Simulation summary

compound, symmetry, case, functional, remark, result
CdIr2Sn2, P-3m1, -, PBEsol, without LO-TO splitting, maximum zone-center phonon frequency (no LO-TO splitting) 193 cm^-1
RbCsI2O6, Pm, -, PBEsol, -, formation energy per atom -1.1 eV atom⁻¹
VW, Fd-3m, "(111)-plane biaxial strain: +1.5%, cell clamped out of plane", r²SCAN, -, electronic density of states near the Fermi level (within about 0.2 eV) 0.952 states/eV per atom; mean magnitude of the group velocity on the Fermi surface 4.857 10⁵ m/s; total energy per atom referenced to zero strain 11.02 meV per atom; ⟨σ_∥⟩ (tension positive) 7.630 GPa
MgLu3C, Pm-3m, -, r2SCAN-L, -, V/N 22 Å3/atom
YNi4In, F-43m, -, PBEsol, -, K_0 152 GPa
ordered Cd0.5Zn0.5Al2O4, F-43m, -, PBEsol, doubtful, harmonic average of the effective mass of holes over crystal directions 0.886 m₀
ordered Pb2TeBr0.5Cl1.5, Cm, -, rVV10, -, theoretical bandgap energy 1.7 eV
Na2MgCl4, Cmmm, -, GW (G0W0@HSE06), -, theoretical bandgap energy 8.7 eV